P-3m1 Rb2PtC2(11-20) on P-3m1 La2O3(0001), fit 3 | r2SCAN+rVV10 with HSE06 band edges | VBO (Rb₂PtC₂ relative to La₂O₃): 2.12 eV | CBO (Rb₂PtC₂ relative to La₂O₃): -1.66 eV